Computed values

According to transition-state theory on optB88-vdW//r2SCAN+rVV10 (no better than guessing on published processes), the initial uptake of (2,4-dimethylpentadienyl)(ethylcyclopentadienyl)ruthenium after the inhibitor trimethoxy(propyl)silane (100 Pa; a layer with a one-molecule gap in each cell wherever it stays) on bare Ru(0001) versus methylated amorphous SiO2 (a model of SiOCH), with 2.8 Si-CH3 and 1.4 OH per nm² (precursor at 10 Pa) (remark: r2SCAN+rVV10 missed its lab check on sticking probabilities; first steps on ideal surfaces, not a film's selectivity; one patch of a glass that a learned potential made; the limits are for a further step that takes 1 s or no time; the slab may have a lower form; this approach missed its lab check on selectivity; uptake on SiOCH may be too low) has a minimum log10 ratio of the uptake rate on Ru(0001) to that on SiOCH at 150 °C of 7.4 and an upper limit of the common logarithm of the uptake rate on Ru(0001) divided by that on SiOCH, 150 °C of 8.9.